A C atom (in C5H7O2; bonded to O and 2 C; one of 2 alike) of reacted acetylacetone (enol) (split into C5H7O2 (on Ga) and H (on O)) on hydroxylated β-Ga2O3(010), with 5.8 terminal OH and 5.8 bridging OH per nm² (coverage 0.73 per nm²) was studied in r²SCAN ΔSCF on r²SCAN+rVV10 geometries (remark: its lab check passed, but had no case like this; other products may be lower), where its C 1s BE (vs. E<sub>vac</sub> of the adsorbate-free surface, one-point calibration to experiment) equals 292.10 eV.